DFT results

crystal & functional & remark & result \\
\hline
a-Ge–Te–S (46 at.% Ge, 14 at.% Te and 40 at.% S) & DFT-r2SCAN & a learned potential made the glass & static dielectric constant 19.1 \\
a-BSiOx (B:Si = 64:36) & r2SCAN+rVV10 & a learned potential made the glass & density 2.002 g/cm³; Young's modulus 31.7 GPa; mean coordination of the cations 3.36; mean bond length 1.475 Å; formation energy -2.70 eV/atom \\
a-Ga–Ge–Si–Te–Se (15 at.% Ga, 7 at.% Ge, 6 at.% Si, 43.9 at.% Te and 28.1 at.% Se) & a learned potential & - & density 4.820 g/cm³; number density 30.41 atoms/nm³; mean coordination 2.71 \\
a-Ge–Se (24 at.% Ge and 76 at.% Se) & r2SCAN+rVV10 & a learned potential made the glass & density 4.117 g/cm³; Young's modulus 13.7 GPa; mean coordination 2.48; mean bond length 2.376 Å; formation energy -0.136 eV/atom \\
amorphous Si94B6 oxynitride with 64% N & r2SCAN with HSE06's shift & a learned potential made the glass & calculated Tauc gap 4.83 eV; refractive index at 633 nm 1.857 \\
amorphous Ge32Sb29Te29Se10 & r2SCAN with HSE06's shift & a learned potential made the glass; this method failed a lab check: Tauc gap, between like materials & calculated Tauc gap 0.339 eV \\
amorphous Si55Al25Zn20 oxide & r2SCAN+rVV10 & a learned potential made the glass & density 2.809 g/cm³; Young's modulus 80.8 GPa; mean coordination of the cations 4.08; mean bond length 1.737 Å; formation energy -2.79 eV/atom \\
a-Ga–Ge–Te (22 at.% Ga, 36 at.% Ge and 42 at.% Te) & r2SCAN with HSE06's shift & a learned potential made the glass; this method failed a lab check: Tauc gap, between like materials & calculated Tauc gap 0.714 eV \\
a-InHfOx (In:Hf = 72:28) & r2SCAN with HSE06's shift & a learned potential made the glass & refractive index at 633 nm 2.100 \\
a-AlLaHfOx (Al:La:Hf = 63:20:17) & DFT-r2SCAN & a learned potential made the glass & static dielectric constant 13.8 \\
a-Si-Ti-O-N (cation ratio Si:Ti = 91:9, N/(N+O) = 0.1) & a learned potential & - & density 2.359 g/cm³; number density 68.82 atoms/nm³; mean coordination of the cations 4.032 \\
a-Ge–Si–As–Se–S (18 at.% Ge, 13 at.% Si, 27 at.% As, 4.6 at.% Se and 37.4 at.% S) & a learned potential & - & density 3.203 g/cm³; number density 36.67 atoms/nm³; mean coordination 2.869 \\
amorphous Zr42Hf25Ti25Ta8 oxide & r2SCAN with HSE06's shift & a learned potential made the glass & calculated Tauc gap 4.36 eV; refractive index at 633 nm 2.187 \\
amorphous La57Zr43 oxide & r2SCAN+rVV10 & a learned potential made the glass & density 5.857 g/cm³; Young's modulus 99.6 GPa; mean coordination of the cations 6.47; mean bond length 2.333 Å; formation energy -3.71 eV/atom \\
amorphous Fe54Co23P23 & DFT-r2SCAN & a learned potential made the glass & density 7.320 g/cm³; mean coordination 12.1; mean bond length 2.538 Å; formation energy -0.150 eV/atom \\
amorphous Si36H27B21N16 at 2.413 g/cm³ & DFT-r2SCAN & a learned potential made the glass & static dielectric constant 14.0 \\
a-SiAlLaOx (Si:Al:La = 61:24:15) & r2SCAN+rVV10 & a learned potential made the glass & density 3.145 g/cm³; Young's modulus 68.6 GPa; mean coordination of the cations 4.47; mean bond length 1.868 Å; formation energy -3.15 eV/atom \\
amorphous Si71Mg24Y5 oxynitride with 53% N & r2SCAN+rVV10 & a learned potential made the glass & density 3.008 g/cm³; Young's modulus 161 GPa; mean coordination of the cations 4.29; mean bond length 1.848 Å; formation energy -1.98 eV/atom \\
amorphous Zn57Ga43 oxide & r2SCAN with HSE06's shift & a learned potential made the glass & refractive index at 633 nm 1.952 \\
amorphous Hf65Al21Nb14 oxide & DFT-r2SCAN & a learned potential made the glass & static dielectric constant 18.5 \\
amorphous Hf54Zr35Ba11 oxide & DFT-r2SCAN & a learned potential made the glass & static dielectric constant 18.5 \\
amorphous Ga27Ge16Te41Se16 & r2SCAN with HSE06's shift & a learned potential made the glass & refractive index at 1550 nm 3.360 \\
a-Si:H (48 at.% H, density 1.769 g/cm³) & DFT-r2SCAN & a learned potential made the glass & static dielectric constant 8.28 \\
a-Ge–Se (29 at.% Ge and 71 at.% Se) & r2SCAN+rVV10 & a learned potential made the glass & density 4.091 g/cm³; Young's modulus 13.7 GPa; mean coordination 2.58; mean bond length 2.377 Å; formation energy -0.179 eV/atom \\